Computed values

With r²SCAN+rVV10, we obtain for HfNi4As4 (No. 44) a net spin moment of 0.00 Bohr magnetons per atom. Calculations on Tl2Ba2GeSe5 (No. 2) with r²SCAN yield a net spin moment of 0.00 Bohr magnetons per atom.